Simulation summary

With PBEsol, we obtain for the (010) surface of SrBiO2Br in P21/m (10.6 Å film) an E$_{surf}$ of 0.51 J m-2. Calculations on a (11$\bar{2}$0)-oriented surface of trigonal Pb$_3$Se$_2$Te in P$\bar{3}$m1 (film thickness 8.8 Å) with PET-OMat-S (machine-learned potential) yield an E$_{surf}$ of 0.22 J m-2. Calculations on a (100)-oriented surface of orthorhombic Ba$_2$HgSb$_2$ in Cmc2$_1$ (film thickness 4.9 Å) with HSE06 yield an E$_{surf}$ of 0.48 J m-2. Calculations on the (101) surface of La2Y4Sn3O2 in I4/mmm (9.1 Å film) with MS1 (remark: doubtful: it includes the strain energy of another functional's geometry) yield an E$_{surf}$ of 0.95 J m-2. With LDA, we obtain for a (010)-oriented surface of monoclinic In$_2$GaP$_2$Sb in Cm (film thickness 8.4 Å) (remark: doubtful: it includes the strain energy of another functional's geometry) an E$_{surf}$ of 0.63 J m-2. Calculations on a (11$\bar{2}$0)-oriented surface of trigonal Zr$_2$N$_2$S in P$\bar{3}$m1 (film thickness 7.2 Å) with r2SCAN yield an E$_{surf}$ of 1.70 J m-2. Calculations on a (100)-oriented surface of monoclinic AuAsTe in C2/m (film thickness 11.5 Å) with PET-OMAD-S (machine-learned potential) yield an E$_{surf}$ of 0.51 J m-2. Calculations on a (101)-oriented surface of tetragonal Ru$_4$CuAl$_5$ in P4/mmm (film thickness 11.8 Å) with HSE06 (remark: doubtful: it includes the strain energy of another functional's geometry) yield an E$_{surf}$ of 2.64 J m-2. Calculations on a (11$\bar{2}$0)-oriented surface of trigonal NbW$_2$AlN$_4$ in P3m1 (film thickness 7.5 Å) with PET-OMat-S (machine-learned potential) yield an E$_{surf}$ of 1.27 J m-2. With BEEF-vdW, we obtain for a (101)-oriented surface of tetragonal zinc orthosilicate in I$\bar{4}$2m (film thickness 8.1 Å) an E$_{surf}$ of 0.68 J m-2. With rev-vdW-DF2, we obtain for a (100)-oriented surface of tetragonal Nb$_6$WRh in I4/mmm (film thickness 11.4 Å) (remark: doubtful: it includes the strain energy of another functional's geometry) an E$_{surf}$ of 2.68 J m-2. Calculations on a (101)-oriented surface of tetragonal Ti$_5$Rh$_4$Pt in P4/mmm (film thickness 8.6 Å) with r2SCAN yield an E$_{surf}$ of 2.29 J m-2. Calculations on a (100)-oriented surface of tetragonal SrScIn in P4/nmm (film thickness 12.3 Å) with HSE06 (remark: doubtful: it includes the strain energy of another functional's geometry) yield an E$_{surf}$ of 0.92 J m-2. With r2SCAN, we obtain for a (100)-oriented surface of orthorhombic Ag$_3$AsSe$_4$ in Pmn2$_1$ (film thickness 11.9 Å) an E$_{surf}$ of 0.29 J m-2. Calculations on a (110)-oriented surface of tetragonal Ir$_2$ZnGa in P4/mmm (film thickness 12.7 Å) with r2SCAN+SOC yield an E$_{surf}$ of 1.97 J m-2. With PBEsol, we obtain for a (100)-oriented surface of tetragonal SrCuNiP$_2$ in I$\bar{4}$m2 (film thickness 10.0 Å) an E$_{surf}$ of 1.13 J m-2. With BEEF-vdW, we obtain for a (001)-oriented surface of orthorhombic UPt in Cmcm (film thickness 7.9 Å) (remark: doubtful: it includes the strain energy of another functional's geometry) an E$_{surf}$ of 1.32 J m-2. With HSE06, we obtain for a (010)-oriented surface of orthorhombic Sc$_3$RhGaAl$_2$Sn$_2$ in Amm2 (film thickness 17.9 Å) (remark: doubtful: it includes the strain energy of another functional's geometry) an E$_{surf}$ of 1.06 J m-2. Calculations on a (100)-oriented surface of tetragonal CaNiSb$_2$ in P4/nmm (film thickness 4.3 Å) with SevenNet-0 (machine-learned potential) yield an E$_{surf}$ of 0.41 J m-2. Calculations on the (001) surface of Pt3Ge2Si2 in C2/m (10.0 Å film) with HSE06 (remark: doubtful: it includes the strain energy of another functional's geometry) yield an E$_{surf}$ of 1.29 J m-2. Calculations on a (11$\bar{2}$0)-oriented surface of trigonal In$_2$Al$_2$PAs$_3$ in P3m1 (film thickness 4.1 Å) with PBEsol yield an E$_{surf}$ of 0.52 J m-2. Calculations on a (100)-oriented surface of tetragonal Ba$_2$TaS$_2$Se$_2$ in I4/mmm (film thickness 11.9 Å) with r2SCAN+SOC (remark: doubtful: it includes the strain energy of another functional's geometry) yield an E$_{surf}$ of 0.57 J m-2. With PBEsol, we obtain for the (001) surface of CaNi4Sn6 in I-42m (4.7 Å film) an E$_{surf}$ of 0.94 J m-2. With HSE06, we obtain for a (110)-oriented surface of tetragonal LaPtAs in I4$_1$md (film thickness 5.9 Å) (remark: doubtful: it includes the strain energy of another functional's geometry) an E$_{surf}$ of 0.95 J m-2. Calculations on a (100)-oriented surface of tetragonal SrAu$_2$ZnGa in I$\bar{4}$m2 (film thickness 6.4 Å) with PBEsol yield an E$_{surf}$ of 0.92 J m-2. Calculations on a (101)-oriented surface of tetragonal Co$_4$PdAl$_5$ in P4/mmm (film thickness 11.0 Å) with MACE-MPA-0 (machine-learned potential) yield an E$_{surf}$ of 2.40 J m-2. With r2SCAN, we obtain for a (100)-oriented surface of tetragonal LuFe$_4$Ge$_2$ in P4$_2$/mnm (film thickness 7.0 Å) (remark: doubtful: it includes the strain energy of another functional's geometry) an E$_{surf}$ of 1.87 J m-2. Calculations on a (100)-oriented surface of monoclinic Au$_2$Pd$_3$Sn$_2$ in C2/m (film thickness 9.0 Å) with r2SCAN+SOC (remark: doubtful: it includes the strain energy of another functional's geometry) yield an E$_{surf}$ of 1.16 J m-2. With PET-OMat-S (machine-learned potential), we obtain for the (001) surface of PtGeTe in P213 (12.5 Å film) an E$_{surf}$ of 0.67 J m-2. With HISS, we obtain for the (100) surface of TaNi4Ga in C2/m (6.4 Å film) (remark: doubtful: it includes the strain energy of another functional's geometry) an E$_{surf}$ of 2.05 J m-2. Calculations on a (100)-oriented surface of tetragonal InAlSb$_2$ in P$\bar{4}$m2 (film thickness 15.7 Å) with PET-OMAD-S (machine-learned potential) yield an E$_{surf}$ of 0.50 J m-2. Calculations on a (110)-oriented surface of tetragonal La$_5$NS$_4$ in I4/mmm (film thickness 5.7 Å) with r2SCAN+rVV10 yield an E$_{surf}$ of 0.75 J m-2.